DFT results

Q: What does DFT-r2SCAN give for He$_{i}$ in WAlNa$_{2}$O$_{5}$F (space group Imma) (remark: in a cell of 20 atoms)?
A: The He–host binding energy for a single guest atom is 0.03 eV and the effective volume of one added helium atom is 5.5 Å3.

Task: estimate the DFT-r2SCAN result for He$_{i}$ in Ta$_{2}$HfO$_{7}$ (space group Pnna).
Answer: He–host binding energy for a single guest atom -0.91 eV, effective volume of one added helium atom 6.5 Å3 and change in total magnetization of the cell upon insertion of one He atom 0.00 μB

Q: What does DFT-r2SCAN give for He$_{i}$ in double perovskite InBa$_{2}$SbO$_{6}$ (remark: in a cell of 20 atoms)?
A: The He–host binding energy for a single guest atom is -1.64 eV and the effective volume of one added helium atom is 5.5 Å3.

Task: estimate the DFT-r2SCAN result for interstitial He in Lu4Pd2N (space group Fd-3m) (remark: in a cell of 28 atoms).
Answer: He–host binding energy for a single guest atom -2.11 eV and effective volume of one added helium atom 6.4 Å3

Task: estimate the DFT-r2SCAN result for He$_{i}$ in Al$_{15}$Mg$_{4}$Si$_{13}$N$_{35}$ (space group P3m1).
Answer: He–host binding energy for a single guest atom -0.02 eV, effective volume of one added helium atom 0.2 Å3 and change in total magnetization of the cell upon insertion of one He atom 0.00 μB

Task: estimate the DFT-r2SCAN result for He$_{i}$ in AgHf$_{3}$C$_{2}$ (space group P6$_{3}$/mmc).
Answer: He–host binding energy for a single guest atom -1.71 eV, effective volume of one added helium atom 7.4 Å3 and change in total magnetization of the cell upon insertion of one He atom -0.56 μB

Task: estimate the DFT-r2SCAN result for interstitial He in Ca2Zr5O12 (space group P-1) (remark: in a cell of 19 atoms).
Answer: He–host binding energy for a single guest atom -0.97 eV and effective volume of one added helium atom 1.8 Å3

Q: What does DFT-r2SCAN give for interstitial He in PdPtAl4 (space group P4/mmm)?
A: The He–host binding energy for a single guest atom is -1.32 eV, the effective volume of one added helium atom is 4.0 Å3 and the change in total magnetization of the cell upon insertion of one He atom is 0.00 μB.

Q: What does DFT-r2SCAN give for interstitial He in Nb5C2 (space group C2/c)?
A: The He–host binding energy for a single guest atom is -3.00 eV, the effective volume of one added helium atom is 4.8 Å3 and the change in total magnetization of the cell upon insertion of one He atom is 0.00 μB.

Q: What does DFT-r2SCAN give for He$_{i}$ in Al$_{3}$Ni$_{2}$Si (space group I4/mmm) (remark: in a cell of 24 atoms)?
A: The He–host binding energy for a single guest atom is -0.27 eV and the effective volume of one added helium atom is 1.6 Å3.

Q: What does DFT-r2SCAN give for He$_{i}$ in Cu$_{4}$ScY (space group F-43m) (remark: in a cell of 24 atoms)?
A: The He–host binding energy for a single guest atom is -2.27 eV and the effective volume of one added helium atom is 9.1 Å3.

Q: What does DFT-r2SCAN give for He$_{i}$ in Ti$_{4}$Na$_{2}$O$_{9}$ (space group C2/m)?
A: The He–host binding energy for a single guest atom is -0.12 eV, the effective volume of one added helium atom is 1.1 Å3 and the change in total magnetization of the cell upon insertion of one He atom is 0.00 μB.

Q: What does DFT-r2SCAN give for He$_{i}$ in half-Heusler SnNiZr?
A: The He–host binding energy for a single guest atom is -1.48 eV, the effective volume of one added helium atom is 3.9 Å3 and the change in total magnetization of the cell upon insertion of one He atom is 0.00 μB.

Q: What does DFT-r2SCAN give for interstitial He in tetragonal scheelite BiVO4 (space group I41/a)?
A: The He–host binding energy for a single guest atom is -1.08 eV, the effective volume of one added helium atom is 4.9 Å3 and the change in total magnetization of the cell upon insertion of one He atom is 0.00 μB.

Q: What does DFT-r2SCAN give for interstitial He in Sc3CuZn2N (space group P4/nmm)?
A: The He–host binding energy for a single guest atom is -2.10 eV, the effective volume of one added helium atom is 8.5 Å3 and the change in total magnetization of the cell upon insertion of one He atom is -0.22 μB.

Task: estimate the DFT-r2SCAN result for He$_{i}$ in Ti$_{4}$Zr$_{5}$N$_{10}$ (space group P-1) (remark: in a cell of 19 atoms).
Answer: He–host binding energy for a single guest atom -0.77 eV and effective volume of one added helium atom 1.5 Å3

Q: What does DFT-PBEsol give for He$_{i}$ in AuRhLaSi (space group Cmcm)?
A: The He–host binding energy for a single guest atom is -1.36 eV, the effective volume of one added helium atom is 4.8 Å3 and the change in total magnetization of the cell upon insertion of one He atom is 0.00 μB.

Q: What does DFT-r2SCAN give for interstitial He in LaCu5P3 (space group Cmcm)?
A: The He–host binding energy for a single guest atom is -1.86 eV, the effective volume of one added helium atom is 8.3 Å3 and the change in total magnetization of the cell upon insertion of one He atom is 0.00 μB.

Q: What does DFT-r2SCAN give for He$_{i}$ in WSc$_{6}$N$_{8}$ (space group Fm-3m)?
A: The He–host binding energy for a single guest atom is -0.60 eV, the effective volume of one added helium atom is 2.4 Å3 and the change in total magnetization of the cell upon insertion of one He atom is 0.00 μB.

Q: What does DFT-r2SCAN give for He$_{i}$ in Hf$_{5}$N$_{6}$ (space group C2/m)?
A: The He–host binding energy for a single guest atom is -0.72 eV, the effective volume of one added helium atom is 1.8 Å3 and the change in total magnetization of the cell upon insertion of one He atom is 0.00 μB.

Q: What does DFT-r2SCAN give for He$_{i}$ in Nb$_{4}$Zr$_{2}$Sc$_{4}$GeC$_{8}$ (space group P2/m) (remark: in a cell of 38 atoms)?
A: The He–host binding energy for a single guest atom is -0.65 eV and the effective volume of one added helium atom is 3.6 Å3.

Q: What does DFT-r2SCAN give for He$_{i}$ in AlScSF$_{4}$ (space group P4/mmm)?
A: The He–host binding energy for a single guest atom is -0.25 eV, the effective volume of one added helium atom is -10.9 Å3 and the change in total magnetization of the cell upon insertion of one He atom is 0.00 μB.

Task: estimate the DFT-r2SCAN result for He$_{i}$ in half-Heusler RhHfSb (remark: in a cell of 12 atoms).
Answer: He–host binding energy for a single guest atom -1.07 eV and effective volume of one added helium atom 2.7 Å3

Q: What does DFT-r2SCAN give for interstitial He in Th2RhP (space group Cmcm)?
A: The He–host binding energy for a single guest atom is -1.75 eV, the effective volume of one added helium atom is 5.5 Å3 and the change in total magnetization of the cell upon insertion of one He atom is 0.00 μB.

Task: estimate the DFT-r2SCAN result for He$_{i}$ in Ta$_{2}$Hf$_{4}$RbN$_{9}$ (space group Cmcm).
Answer: He–host binding energy for a single guest atom -0.02 eV, effective volume of one added helium atom 0.9 Å3 and change in total magnetization of the cell upon insertion of one He atom 0.00 μB

Task: estimate the DFT-r2SCAN result for He$_{i}$ in Ta$_{4}$Ti$_{2}$CaN$_{10}$ (space group Cm) (remark: in a cell of 34 atoms).
Answer: He–host binding energy for a single guest atom -0.50 eV and effective volume of one added helium atom 0.9 Å3

Task: estimate the DFT-r2SCAN result for He$_{i}$ in Hf$_{9}$C$_{2}$N$_{8}$ (space group P-1).
Answer: He–host binding energy for a single guest atom -0.77 eV and effective volume of one added helium atom 1.6 Å3

Q: What does SCAN give for He$_{i}$ in Al$_{7}$O$_{9}$N (space group C2/m) (remark: in a cell of 68 atoms)?
A: The He–host binding energy for a single guest atom is -0.58 eV and the effective volume of one added helium atom is 1.2 Å3.

Task: estimate the DFT-r2SCAN result for interstitial He in Na2GeO3 (space group Cc) (remark: in a cell of 24 atoms).
Answer: He–host binding energy for a single guest atom -0.35 eV and effective volume of one added helium atom 9.5 Å3

Task: estimate the DFT-r2SCAN result for He$_{i}$ in V$_{3}$GdO$_{6}$ (space group Pnma).
Answer: He–host binding energy for a single guest atom -0.37 eV, effective volume of one added helium atom 1.2 Å3 and change in total magnetization of the cell upon insertion of one He atom 0.00 μB

Task: estimate the DFT-r2SCAN result for He$_{i}$ in Sc$_{6}$C$_{3}$N$_{10}$ (space group R-3m).
Answer: He–host binding energy for a single guest atom -0.49 eV, effective volume of one added helium atom 2.2 Å3 and change in total magnetization of the cell upon insertion of one He atom 0.00 μB

Task: estimate the DFT-r2SCAN result for interstitial He in Pa3AsN4 (space group Cmcm).
Answer: He–host binding energy for a single guest atom -0.94 eV, effective volume of one added helium atom 3.0 Å3 and change in total magnetization of the cell upon insertion of one He atom 0.00 μB